First-principles data

r2SCAN gives lithium incorporated on the platinum sublattice in L12 MnPt3 (1-in-24 replacement) (remark: doubtful: it includes the strain energy of another functional's geometry) a substitution energy of -0.32 eV.